| Crystal | System | Method | Remark | Result |
|---|---|---|---|---|
| reaction Co(CO)₃(NO)* → Co(CO)₃* + NO* on the Al/Co termination of CoAl(110) precovered by CH₃ at 4.4 per nm² | 0.91 nm² cell | harmonic transition-state theory on rev-vdW-DF2 | this method missed its lab check on clean surfaces' barriers; the layer rearranges into a higher form than its reference, and a lower one may exist; the barrier may be too high, as the path starts above the reactants' lowest state; the saddle has no imaginary mode on a rigid slab; may be too fast, as any rise to the separated fragments isn't counted | log10 of the forward rate constant in s⁻¹ (200 °C) 5.9; log10 of the forward rate constant in s⁻¹ (300 °C) 7.1; log10 of the forward rate constant in s⁻¹ (400 °C) 8.0 |
| the reaction Rh(acac)(cod)* → Rh(acac)* + cod* on Rh(111) precovered with 4.5 C2H5 per nm² | 1.57 nm² cell, acac: acetylacetonate, cod: 1,5-cyclooctadiene | harmonic transition-state theory on rev-vdW-DF2 | this method missed its lab check on clean surfaces' barriers; may be too fast, as any rise to the separated fragments isn't counted | log10 of the forward rate constant in s⁻¹ (200 °C) -13.1; log10 of the forward rate constant in s⁻¹ (300 °C) -8.5; log10 of the forward rate constant in s⁻¹ (400 °C) -5.2; log10 of the reaction probability per collision from the gas (300 °C, if the layer doesn't block it) -20.3 |
| the reaction MoH2(EtCp)2* + O* → MoH2(EtCp)* + cyclo[C(CH2CH3)(O)CHCHCHCH]* on Mo(110) precovered with 9.1 O per nm² | 1.75 nm² cell | harmonic transition-state theory on optB88-vdW//rev-vdW-DF2 | the same calculation in rev-vdW-DF2 missed its lab check on clean surfaces' barriers; an adsorbate's ring lies on the surface, and has nearly left its metal; the barrier may be too low, as DFT didn't follow the whole path; DFT didn't follow the whole path; may be too fast, as any rise to the separated fragments isn't counted | log10 of the forward rate constant in s⁻¹ (200 °C, per site at unit coverages) -8.5; log10 of the forward rate constant in s⁻¹ (300 °C, per site at unit coverages) -5.0; log10 of the forward rate constant in s⁻¹ (400 °C, per site at unit coverages) -2.5 |
| decomposition of chemisorbed or physisorbed RuCl₂(CO) to surface-bound RuCl(CO) and Cl on Al/Ru-terminated RuAl(110) | - | harmonic transition-state theory on optB88-vdW//rev-vdW-DF2 | the same calculation in rev-vdW-DF2 missed its lab check on barriers | log10 of the forward rate constant in s⁻¹ (200 °C) 10.7; log10 of the forward rate constant in s⁻¹ (300 °C) 11.0; log10 of the forward rate constant in s⁻¹ (400 °C) 11.2; log10 of the backward rate constant in s⁻¹ (300 °C, per site at unit coverages) 9.4 |